First-principles data

DFT (r2SCAN) gives O in Cu at 900 K a Gibbs free energy of grain boundary segregation of -0.751 eV, a segregation energy at the most favorable site of -1.21 eV and a change in crystal volume due to one solute atom of 11.5 Å3.
DFT (r2SCAN) predicts that copper containing dissolved cadmium at 700 kelvin has a Gibbs free energy of grain boundary segregation of -0.491 eV, a segregation energy at the most favorable site of -0.812 eV and a change in crystal volume due to one solute atom of 8.48 Å3.
DFT (r2SCAN) predicts that Li in Al at 650 K has a Gibbs free energy of grain boundary segregation of -0.202 eV, a segregation energy at the most favorable site of -0.215 eV and a change in crystal volume due to one solute atom of 0.277 Å3.
DFT (r2SCAN) gives F in Al at 600 K a Gibbs free energy of grain boundary segregation of -0.747 eV, a segregation energy at the most favorable site of -0.688 eV and a change in crystal volume due to one solute atom of 4.63 Å3.
DFT (r2SCAN) predicts that silver containing dissolved bismuth at 450 kelvin has a Gibbs free energy of grain boundary segregation of -0.388 eV, a segregation energy at the most favorable site of -0.623 eV and a change in crystal volume due to one solute atom of 12.8 Å3.
DFT (r2SCAN) gives copper containing dissolved strontium at 900 kelvin a Gibbs free energy of grain boundary segregation of -1.94 eV, a segregation energy at the most favorable site of -2.33 eV and a change in crystal volume due to one solute atom of 20.6 Å3.
DFT (r2SCAN) gives nickel containing dissolved indium at 850 kelvin a Gibbs free energy of grain boundary segregation of -0.734 eV, a segregation energy at the most favorable site of -1.08 eV and a change in crystal volume due to one solute atom of 8.68 Å3.
DFT (r2SCAN) predicts that silver containing dissolved gold at 750 kelvin has a Gibbs free energy of grain boundary segregation of -0.083 eV, a segregation energy at the most favorable site of -0.073 eV and a change in crystal volume due to one solute atom of 0.170 Å3.